| crystal | space group | system | method | remark | result |
|---|---|---|---|---|---|
| Rh4SiP | R-3m, rhombohedral | - | DFT-r2SCAN | - | density of states within about 0.4 eV of the Fermi level 0.502 states/eV per atom |
| FeAu3Al2 | P4/mmm, tetragonal | - | DFT-r2SCAN | - | magnetic moment 0.5 μB/atom |
| Al2Cu | - | (010) film, about 8 Å thick ({110} on the underlying cubic axes), with Ni for the outermost Cu | HISS+SOC | - | density of states within about 0.2 eV of the Fermi level 0.275 states/eV per atom |
| SrMoF6 (110) surface | I4/m, tetragonal | thickness t = 8.7 Å | AM05 | doubtful: it includes the strain energy of another functional's geometry | surface energy 0.3 J/m2 |
| A15 Mo3Al | Pm-3n | Mg substituting for Al, 1 in 8 | PBEsol+DMFT | - | largest lasting moment of a d shell in the paramagnet 0.060 μB; largest instantaneous moment of a d shell 1.760 μB |
| ilmenite CdSnO3 | - | substitutional Br on the O site, 1 in every 24 substituted | LAK | doubtful: it includes the strain energy of another functional's geometry | substitution energy 4.1 eV |
| V2SiN2S2 | P-6m2, hexagonal | neutral Si-on-S antisite defect, 28-atom supercell, elemental reference states | DFT-r2SCAN | - | formation energy 3.1 eV |
| Mg2GaAl3O8 | R3m, rhombohedral | neutral Mg-on-Al antisite defect, supercell of 56 atoms | SCAN0 | - | calculated widest gap near the Fermi level 5.260 eV; calculated gap between filled and empty levels 1.256 eV; net spin moment of the cell 1 μB; largest spin moment on one atom 0.245 μB |
| BaTaSbO6 | P312, trigonal | - | DFT-PBEsol | - | static dielectric constant 13 |
| MgScPtAu | F-43m | Ag substituting for Au, 1 in 16 | DFT-HSE06 | - | density of states within about 0.4 eV of the Fermi level 0.415 states/eV per atom |
| YSi3 | I4/mmm, tetragonal | substitutional Mo on the Y site (site 2 of 2), dopant: Mo, 25% | optB88-vdW | - | density of states within about 0.4 eV of the Fermi level 0.410 states/eV per atom |
| Sr3CaZr4O12 | P-42m, tetragonal | - | DFT-r2SCAN | - | electron effective mass 0.75 m_e |
| VMo11 | - | (001) film, ≈13-Å-thick layer, film plane {110} in the underlying cubic frame, outermost Mo exchanged for W | SCAN+rVV10 | - | work function 5.0 eV |
| Ti2NbRh3 | P4/mmm | neutral Rh-on-Ti antisite, 24-atom cell | rMS-RPBEl | - | density of states within about 0.4 eV of the Fermi level 0.764 states/eV per atom |
| InGa3Al2N6 | C2, monoclinic | - | PET-OMAD-S (machine-learned potential) | - | lowest optical phonon at the zone centre (negative if imaginary) 135.8 cm⁻¹ |
| Sc2Hf3NbN6 | C2/m, monoclinic | substitutional S on the N site (site 1 of 2), 1 in every 18 substituted | MS-B86bl | doubtful: it includes the strain energy of another functional's geometry | substitution energy 2.4 eV |
| NbCrTe5 (010) surface | P21/m, monoclinic | thickness t = 7.6 Å | DFT-r2SCAN | - | magnetic moment 0.4 μB/atom |
| Sc10Sb3As3 | P-62m, hexagonal | substitutional P on the As site, 1 in every 6 substituted | DFT-HSE06 | - | substitution energy 0.0 eV |
| NaLi2WO3F3 | R3, rhombohedral | - | DFT-HSE06 | doubtful: it includes the strain energy of another functional's geometry | energy of mixing from Na3WO3F3 and Li3WO3F3 in the R3 structure -1.376 meV/atom |
| GaAl7P4As4 | Cm | Pb substituting for Al (site 3 of 7), 14.3% Pb | DFT-r2SCAN | - | lattice constant a 17.69 Å; lattice constant b 3.985 Å; lattice constant c 13.41 Å; mean distance from the doped site to its 4 nearest neighbours 2.721 Å; change in volume per atom 5.367 % |
| Sr2CuO3 | Immm, orthorhombic | substitutional C on the O site (next to 1 Cu), 1 in every 15 substituted | DFT-HSE06 | - | density of states within about 0.4 eV of the Fermi level 0.130 states/eV per atom |
| LaAg5 | F-43m | neutral La-on-Ag antisite (16-fold site), 24-atom cell | DFT-r2SCAN | - | mean outward shift of the defect site's first shell of neighbours 0.037 Å; largest shift of a host atom 0.121 Å |
| NaSr2RuO6 | P21/c, monoclinic | neutral Sr-on-Na antisite defect, supercell of 40 atoms | DFT-PBEsol | - | net spin moment of the cell 4.923 μB; largest spin moment on one atom 0.663 μB |
| InAl5AsSb5 | P3m1, trigonal | substitutional Ge on the Al site (site 1 of 5), 1 in every 20 substituted | r2SCAN+rVV10 | doubtful: the moment doesn't fit the electron count, so bands are partly filled on this k-mesh | calculated gap between filled and empty levels 0.000 eV |